Simulation summary

Compound & Space group & System & Theory & Remark & Result \\
\hline
Y$_{2}$Ni$_{2}$O$_{7}$ & Fd-3m & N$_{\mathrm{O}}$ (next to 2 Ni), 1/28 substitution & DFT-HSE06 & - & calculated largest eigenvalue gap in the neighborhood of the Fermi level 1.515 eV; calculated E$_{gap}$ (HOMO-LUMO) 1.515 eV; net magnetic moment of the simulation cell (spin only) 1 μ_B; largest local spin magnetic moment μ$_{spin}$ 0.884 μ_B \\
NaNb$_{3}$O$_{8}$ & Pmmn & Ta$_{\mathrm{Nb}}$ (4-fold site), 1/12 substitution & r2SCAN+D3(BJ) & - & ΔE$_{sub}$ -0.61 eV \\
AuCu$_{3}$Al$_{2}$ & I4$_{1}$/amd & (001)-oriented surface, 17.2 Å slab & HSE12s & doubtful: it includes the strain energy of another functional's geometry & surface formation energy 1.58 J/m2 \\
ScPd$_{14}$Ag & P4/mmm & neutral Sc$_{\mathrm{Pd}}$ (site 3 of 5), 32-atom supercell, referenced to the pure elements & DFT-r2SCAN & - & defect formation energy -3.49 eV \\
Nb8Pd & Fmmm & (001) surface, 6.9 Å film & PET-OMAD-S (machine-learned potential) & - & surface formation energy 2.42 J/m2 \\
Sn$_{2}$Pt$_{3}$S$_{2}$Se$_{8}$ & P3m1 & Te$_{\mathrm{S}}$ (next to 3 Pt), 1/6 substitution & HSE06+D3(BJ) & - & ΔE$_{sub}$ 0.06 eV \\
Cu3Au-type TiIr$_{3}$ & - & (311)-oriented surface, 4.6 Å slab & DFT-PBEsol & - & surface formation energy 3.41 J/m2 \\
La2Rh & R-3m & (11-20) surface, 10.6 Å film & DFT-HSE06 & - & WF 2.94 eV \\